## YSc2Al2 (P4/mbm)
DFT-r2SCAN results
modulus of rigidity (G): 48.3 GPa
elastic modulus: 115 GPa
Poisson ratio: 0.19
volumetric mass density: 3.40 g/cm3
bulk modulus of elasticity: 60.5 GPa
universal anisotropy: 0.50

## YNi4Ga6 (P-6m2)
DFT-r2SCAN results
V/N: 14 Å³ per atom

## La3NiSn3 (C2/m)
DFT-r2SCAN results
EFG Vzz (Ni): 1.36 ×10²¹ V/m²
quadrupole asymmetry parameter for nickel: 0.52
abs(CQ) for Ni: 5.32 MHz
max. NQR freq. (Ni): 2.78 MHz

## YIr3B (Pm-3m)
DFT-r2SCAN results
ΔEf: -0.7 eV/atom

## Ce4ThN5H4 (I-4)
DFT-r2SCAN results
ΔEf: -1.3 eV/atom

## calcium orthotellurate (R-3)
r2SCAN shifted to the HSE06 gap results
no(589 nm): 1.79
index of refraction along c at a wavelength of 589 nm: 1.78

## VCr4Ir5 (P4/mmm)
DFT-r2SCAN results
maximum sphere-projected spin moment: 2.64 μB

## FeCo14Zn (Amm2)
DFT-r2SCAN results
plasma frequency ωp: 5.44 eV
vF,rms: 3.83 ×10⁵ m/s
ρλ: 10.6 ×10⁻¹⁶ Ω m²
ωp,min: 5.35 eV
highest plasma frequency ωp in any direction: 5.53 eV
figure of merit ρλ along the optimal transport axis: 9.64 ×10⁻¹⁶ Ω m²

## Sn3AsSe6 (P21/m)
r2SCAN+rVV10 results
Sn 5s projected DOS at the Fermi level (states/eV per Sn atom): 0.26
Sn 5p projected DOS at the Fermi level (states/eV per Sn atom): 0.085
As 4s projected DOS at the Fermi level (states/eV per As atom): 0.056
As 4p projected DOS at the Fermi level (states/eV per As atom): 0.17
Se 4p projected DOS at the Fermi level (states/eV per Se atom): 0.29

## Ba2Mg3Ga (R-3m)
DFT-r2SCAN results
absorption cross section per unit volume of a small sphere in water from 400 to 700 nm: 25 μm²/μm³
absorption cross section per unit volume of a small sphere in water from 700 to 1350 nm: 6.0 μm²/μm³

## Ba2In7Si (P-4m2)
DFT-r2SCAN results
hyperbolic bandwidth: 0.00 eV
average interband contribution to Im(ε) in the 800–2500 nm range: 31

## Sc3Zr3RhTe2 (P-62m)
DFT-r2SCAN results
density of states at the Fermi energy: 0.66 per eV per atom